Calculated properties

## Ru (0001), bare, reaction Ru(chd)(CO)3 → Ru(chd)(CO)2* + CO* (Ru(chd)(CO)3 = tricarbonyl(1,3-cyclohexadiene)ruthenium) at a full inhibitor layer of (dimethylamino)trimethylsilane (bound by SiMe3(NMe2) → SiC5H14N* + ½ H2; 1.9 per nm²), 1.57 nm² supercell
r2SCAN+rVV10 results
remark: the inhibitors move aside, over an unknown barrier
atoms-in-molecules (AIM) charge of the reacting C atom at the transition state: 0.68 e

## bare W(110), reaction Mo(PhEt)2 → C16H19Mo* + H* (by C-H scission; Mo(PhEt)2 = bis(ethylbenzene)molybdenum) at a full inhibitor layer of butylphosphonic acid (bound by BuPO3H2 → PC4H10O3* + ½ H2; 5.4 per nm²), less one molecule per cell,, 1.48 nm² cell
r2SCAN+rVV10 results
remark: an unconfirmed saddle; the reference layer relaxed to a lower form
atoms-in-molecules (AIM) charge of the reacting C atom at the transition state: -0.23 e
atoms-in-molecules (AIM) charge of the reacting H atom at the transition state: -0.23 e

## bare Cu(111), reaction [CH2S]H* + RuO4 → [CH2S]ORuO2(OH)* at a full inhibitor layer of methanethiol (bound by MeSH → CH3S* + ½ H2; 6.1 per nm²), 1.48 nm² cell
r2SCAN+rVV10 results
atoms-in-molecules (AIM) charge of the reacting C atom at the transition state: -0.28 e
atoms-in-molecules (AIM) charge of the reacting H atom at the transition state: 0.53 e

## 4H-SiC(11-20), otherwise H-terminated, reaction SiF4(g) → SiF3* + F* (dissociative adsorption; SiF3 goes to the C atom and F to the Si atom) at two bonded surface atoms (bare Si and bare C), 1.07 nm² surface cell
r2SCAN+rVV10 results
Bader partial charge of the reacting carbon atom at the transition state: -2.78 e
Bader partial charge of the reacting fluorine atom at the transition state: -0.91 e